Calculated properties

crystal; symmetry; case; method; remark; result
bare W(110); -; "reaction MoOF4 → MoF4* + O* at a full inhibitor layer of butanethiol (bound by BuSH → C4H9* + S* + ½ H2; 2.7 per nm²), 1.48 nm² cell"; r2SCAN+rVV10; "an unconfirmed saddle; the inhibitors move aside, over an unknown barrier"; "Bader charge of the reacting Mo atom at the transition state 2.11 e; Bader charge of the reacting O atom at the transition state -1.15 e"
hexagonal boron nitride; -; Ta interstitial; r2SCAN+rVV10; -; "Bader charge of the Ta atom (defect charge +2) 1.55 e; Bader charge of the Ta atom (defect charge +1) 1.28 e; Bader charge of the Ta atom (defect charge 0) 1.09 e; Bader charge of the Ta atom (defect charge -1) 0.73 e"
unimolecular decomposition of NCl2Br(g) to NCl2(g) and Br(g); -; -; ωB97M-V//ωB97X-D3(BJ); not checked against measurements; bond dissociation energy at 0 K 0.96 eV
CH3Cl on Al/Rh-terminated RhAl(110); -; -; optB88-vdW//rev-vdW-DF2; the same calculation in rev-vdW-DF2 missed its lab check on binding energies; "harmonic free energy of adsorption at 10 Pa (200 °C) 0.60 eV; harmonic free energy of adsorption at 10 Pa (300 °C) 0.81 eV; harmonic free energy of adsorption at 10 Pa (400 °C) 1.02 eV"
gaseous InF3(py); -; name: trifluoro(pyridine)indium; binary-encounter-Bethe (BEB) theory on Hartree-Fock orbitals with an ωB97M-V threshold; not checked against measurements; "electron-impact ionization rate coefficient (Maxwellian electrons, kT = 2 eV) 1.2e-16 m³/s; electron-impact ionization rate coefficient (Maxwellian electrons, kT = 3 eV) 1.4e-15 m³/s; electron-impact ionization rate coefficient (Maxwellian electrons, kT = 5 eV) 1.2e-14 m³/s; electron-impact ionization rate coefficient (Maxwellian electrons, kT = 10 eV) 8.1e-14 m³/s"
gas-phase ion-pair process e⁻ + MgCl(NCO) → MgCl⁺ + NCO⁻ + e⁻; -; -; CCSD(T)//ωB97X-D3(BJ); not checked against measurements; thermochemical threshold energy at 0 K 8.91 eV
a parallel bilayer of GaSe in AbbA BccB stacking; -; sites lettered from the bottom, anions in capitals; rev-vdW-DF2 with spin-orbit coupling; not checked against measurements; mean electrostatic potential at the upper layer's atoms minus the lower's -25.5 mV
InGaZnO4 in the amorphous phase; -; "interstitial H (charge 0; as H on metal; nearest metals Zn at 1.8 Å, Zn at 2.4 Å, Ga at 2.4 Å, In at 2.5 Å and In at 2.9 Å)"; LAK on r2SCAN geometries; "not checked against measurements; a learned potential made the glass; this form is never the stable one in HSE06"; "standard deviation of the whole ESR pattern from In, Ga and H hyperfine splittings 19.3 mT; standard deviation of the whole ESR pattern from In, Ga and H hyperfine splittings (without the nucleus that adds most) 10.4 mT; participation ratio of the spin (as a share of a cell of about 170 atoms) 0.041"
1 ML H(fcc)/Ru(0001); -; "surface Ru atom (bonded to 2 H and 9 Ru; level with the adsorbate-free surface's top heavy atom; one of 3 alike) beside reacted SiMe2(NMe2)2 (turned into C6H19N2Si (with H from the slab, with no bond to the surface)), coverage 0.99 per nm²"; PBEsol ΔSCF on r2SCAN+rVV10 geometries; "its lab check passed, but had no case like this; other products may be lower"; "core-level Ru 3d5/2 binding energy (from the Fermi level, calibrated to one measured line) 279.72 eV; core-level Ru 3d5/2 binding-energy shift (relative to the substrate's own line) -0.27 eV"
ZrCp(NMe2)3 adsorbed on bare monoclinic HfO2(-111); -; coverage 0.76 per nm², intact; r2SCAN+rVV10; -; "net Bader charge on the adsorbate 0.08 e; vacuum level shift on adsorption -0.71 eV"
HfSiO4; I41/amd; interstitial H, in the lowest form on its migration path; r2SCAN meta-GGA; not checked against measurements; "relaxation volume (charge -1, Fermi level at the valence band top) 2.9 Å³; relaxation volume (charge -1, Fermi level at the conduction band bottom) -1.1 Å³"
Si dangling bond with three C neighbors and an added F atom near the 4H-SiC(11-20)/SiO2 interface; -; 0.8 Å into the 4H-SiC from interface 2; r2SCAN meta-GGA; "one site in one model; the site was built around H, so may be tight; a lower structure may be missing; not checked against measurements"; "binding energy (positive if bound) relative to interstitial F 5.7 Å into the 4H-SiC (Fermi level at the VBM of 4H-SiC) 5.11 eV; binding energy (positive if bound) relative to interstitial F 5.7 Å into the 4H-SiC (Fermi level at mid-gap of 4H-SiC) 6.12 eV; binding energy (positive if bound) relative to interstitial F 5.7 Å into the 4H-SiC (Fermi level at the CBM of 4H-SiC) 4.78 eV"
gaseous WCl5(SMe2); -; name: pentachloro(dimethyl sulfide)tungsten; ωB97M-V//ωB97X-D3(BJ); -; "change in the cation's energy on relaxing from the neutral's geometry -0.22 eV; change in the anion's energy on relaxing from the neutral's geometry -0.31 eV"
SiCl2OC(CH3)(CHC(CH3)(O)) adsorbed on Ru/Si-terminated CsCl-type RuSi(110); -; -; RPBE//rev-vdW-DF2; the same calculation in rev-vdW-DF2 missed its lab check; formation energy (against CH4(g), H2O(g), SiH4(g), HCl(g) and H2(g)) 4.45 eV
beta-Si3N4; P63/m; N on Si's site, charge 0, spin 1/2, about C1 symmetry; HSE06 hybrid DFT; -; "net spin on all the N atoms 0.92 electrons; net spin on all the Si atoms 0.08 electrons"
neutral Li atom interacting with a neutral S atom in vacuum; -; lowest electronic state found, head-on collision, by centre-of-mass energy; scalar-relativistic CCSD(T); not checked against measurements; "distance of closest approach (at 1 eV) 1.442 Å; distance of closest approach (at 3 eV) 1.341 Å; distance of closest approach (at 10 eV) 1.133 Å; distance of closest approach (at 30 eV) 0.849 Å; distance of closest approach (at 100 eV) 0.585 Å; distance of closest approach (at 300 eV) 0.3985 Å"
adsorbed TaCl5 on amorphous SiO2 at an OH coverage of 4.1 groups per nm²; -; coverage 0.69 per nm², intact; r2SCAN+rVV10; "one small patch, and a learned potential made the glass; the surface is metastable, as it has a lower form"; "deformation energy of the surface 0.24 eV; deformation energy of the adsorbate 0.49 eV; interaction energy of the deformed adsorbate and surface -1.95 eV; nonlocal dispersion term of the adsorption energy -0.33 eV; zero-point energy change on adsorption 0.02 eV; highest harmonic wavenumber of the adsorbate 404 cm-1"
P segregant at the N-terminated Mo(110)/TiN(111) coincidence interface; -; one solute atom per 0.98 nm², matched at 14:13 surface cells, rotated by 0.8°, TiN strained by 0.2% and -2.7%; RPBE; "the same calculation in r2SCAN missed its lab check; an idealized interface, with no sites tried inside the TiN; the fracture surfaces are metastable"; Rice-Wang change in the work of separation per solute atom (negative if embrittling) (solute on the TiN fracture surface) -1.59 eV
nitrogen substituting for oxygen in amorphous indium gallium zinc oxide (In:Ga:Zn = 2:1:2); -; at an O site originally bonded to Ga at 1.94 Å, Zn at 1.98 Å, Zn at 1.99 Å, In at 2.22 Å, Fermi level at the conduction band minimum, against ½N2 and ½O2; DD-PBE0; "a learned potential made the glass; not checked against measurements, and a related check on crystals missed; a single hole may be bound too weakly; one site in one model; includes a lasting rearrangement of the glass"; formation energy (charge 0) 4.95 eV
amorphous Al2O3 surface with an OH density of 7.2 nm⁻²; -; tetraisopropoxohafnium adsorbed, 2.22 nm² cell; transition-state theory on HSE06-D3(BJ)//r2SCAN+rVV10; "not checked against measurements; includes a surface proton's move; one patch of a glass that a learned potential made; the slab has a lower form"; "Arrhenius activation energy of molecular desorption (250 °C) 2.64 eV; log10 of the rate constant of molecular desorption in s⁻¹ (150 °C) -8.6; log10 of the rate constant of molecular desorption in s⁻¹ (250 °C) -2.6; log10 of the rate constant of molecular desorption in s⁻¹ (350 °C) 1.4; log10 of the rate constant of molecular desorption in s⁻¹ (450 °C) 4.4"
gas-phase negative ion formation via e⁻ + GeCl3 → GeCl2 + Cl⁻; -; -; PBE0-D3(BJ)//ωB97X-D3(BJ); not checked against measurements; thermochemical threshold energy at 0 K -1.49 eV
surface reaction Mo(CO)6(ads) → Mo(CO)5(ads) + CO(ads) on Mo(110) at an initial CO coverage of 4.6 nm⁻²; -; 1.75 nm² cell; harmonic transition-state theory on optB88-vdW//rev-vdW-DF2; "the same calculation in rev-vdW-DF2 missed its lab check on clean surfaces' barriers; the barrier may be too high, as the path starts above the reactants' lowest state; may be too fast, as any rise to the separated fragments isn't counted"; "log10 of the forward rate constant in s⁻¹ (200 °C) 8.7; log10 of the forward rate constant in s⁻¹ (300 °C) 9.5; log10 of the forward rate constant in s⁻¹ (400 °C) 10.0; log10 of the reaction probability per collision from the gas (300 °C, if the layer doesn't block it) 0.0"
Si substituting for Co at the Σ5 (310)[001] symmetric tilt grain boundary in fluorite CoSi2; -; 1.12 solute atoms per nm²; LAK + Landauer transport; "the same calculation in r2SCAN missed its lab check on pure metals' clean boundaries; a lower structure may exist; may not be converged"; "specific resistance added to the clean boundary's 0.36 fΩ m²; specific resistance 2.84 fΩ m²; mean electron reflection probability 69.1 %; Landauer conductance per area 0.2434 ×10¹⁵ S/m²"
amorphous In-Zn oxide (In:Zn = 1:5); -; "In atom (bonded to 5 O; 3.74 Å from the defect) at an O vacancy holding two H (charge +2; as one H on metal and a hydroxyl; the missing O was bonded to 1 In and 3 Zn; nearest metals Zn at 1.9 Å, Zn at 2.2 Å, In at 2.3 Å, Zn at 2.8 Å and Zn at 3.1 Å)"; HSE06 on r2SCAN geometries; "such values missed their lab check, which had only other elements; a learned potential made the glass"; quadrupole coupling C_Q of ¹¹⁵In 260 MHz